{"formula": "Si40O40N18C10H14 model of amorphous SiOCN with 11 at.% hydrogen", "case": "reaction Si-O + CH3OH → Si-OCH3 + H-O of one molecule with one Si-O bond, at one 1.68 Å bond picked for a low product, with the attacked Si bonded to 2 O, 1 N and 1 C, and the leaving O to 2 Si at an angle of 153° to the bond, with the molecule beside it, before it reacts", "xc": "r2SCAN+rVV10", "remark": "the glass is a bond-switching model", "distance of the departing oxygen atom from the attacked silicon atom [Å]": 1.68, "Si···O separation of the attacked centre and the guest molecule's O [Å]": 4.21, "distance between the O of the molecule and the transferred H [Å]": 0.97, "r(leaving O···transferred H) [Å]": 3.73}